bare Mo(110), Ni atom (in C10H9Ni; bonded to 4 C, and to 4 Mo of the surface) of reacted NiCp2 (split into C10H9Ni (on Mo) and H (on Mo)), coverage 0.89 per nm²; r2SCAN ΔSCF on r2SCAN+rVV10 geometries (remark: not checked against measurements; other products may be lower; less sure for a transition metal in a compound); shift in Ni 2p3/2 core ionisation energy (binding energy plus adsorbate-free surface work function) relative to nickel attached to 4 C in Ni(CO)$_4$ gas -3.98 eV; initial-state Ni 2p3/2 binding energy shift (vs. Ni bound to 4 C in gaseous Ni(CO)$_4$, work function of the adsorbate-free surface added) -1.30 eV; final-state (FS) term of the Ni 2p3/2 CLS (ref. Ni bound to 4 C in Ni(CO)$_4$ gas, adsorbate-free surface WF added) -2.68 eV
O vacancy with added NH near the interface of SiO2 on the polar faces of 4H-SiC, 0.7 Å inside the amorphous SiO$_2$ layer from interface 2, which it forms with the C face ((000$\bar{1}$)) of 4H-SiC; HSE (remark: one site in one model; its rebonding leaves an atom further out short of a bond; not checked against measurements); BE relative to a free NH radical (positive = bound), charge state -1 initial and final 4.46 eV